Simulation summary

compound, case, functional, remark, result
"polar orthorhombic (Pca21) ZrO2 with Ce on 12.5% of the cation sites, with the dopants filling adjacent cation planes in turn, normal to the polar phase's c axis", "stress-free, Zr28Ce4O64 cell, uniform polarization reversal with oxygen crossing the cation planes, through Pbcm", r2SCAN+rVV10, -, "average anion displacement during polarization switching, measured against the cations 0.763 Å; effective charge of an anion over its travel -2.03 e"
Si(110) with an overlayer of SiO2, O atom (bonded to 2 Si at 1.61 to 1.62 Å with an angle of 153°; 2.5 Å from the defect's centre; 4.9 Å into the amorphous SiO2 from the interface) at an O vacancy (charge 0; 5.5 Å into the amorphous SiO2 from the interface) in a stack, HSE06 ΔSCF, atoms' shifts narrowly missed their lab check; one small model of the interface, O 1s core-level shift relative to the same atom in the defect-free structure -0.12 eV